Simulation summary

SnSi6C7 (R3m) / GFN1-xTB (tight binding) / K0: 201 GPa
PbSi3C3Sn (Pm) / PET-OMAD-S (machine-learned potential) / K0: 92 GPa
Si3As4 (P-43m) / revPBE+D3(BJ) / K0: 68 GPa
Cd6SeSTe4 (P3) / Stillinger-Weber (force field) / K0: 47 GPa
Al2AsP (P-4m2) / GFN1-xTB (tight binding) / K0: 69 GPa
Pd3NiFe4B8 (Cm) / MACE-MPA-0 (machine-learned potential) / K0: 192 GPa
Mg2AsI (R3m) / PET-OMAD-S (machine-learned potential) / K0: 24 GPa
NiTiSi2 (Pmmn) / PET-OMat-S (machine-learned potential) / K0: 139 GPa
PdNiPt2Fe2 (P1) / EAM (force field) / K0: 199 GPa
zinc-blende GaAs (F-43m) / MACE-MPA-0 (machine-learned potential) / K0: 65 GPa; vs experiment: bulk modulus = 75.5 GPa (zincblende, 300 K)
MgSiAsP (I212121) / DFT (PBEsol) / K0: 68 GPa
ScBiAl2O6 (R3) / MACE-MPA-0 (machine-learned potential) / K0: 148 GPa
HfTi2N3 (P-3m1) / PET-MAD-S 1.6 (machine-learned potential) / K0: 235 GPa
LiGeTaO5 (Pnma) / SevenNet-l3i5 (machine-learned potential) / K0: 102 GPa
ScSbSe2Te (R3m) / PBE+D3(BJ) / K0: 43 GPa
Zr2Hf3C5 (R-3m) / SevenNet-l3i5 (machine-learned potential) / K0: 231 GPa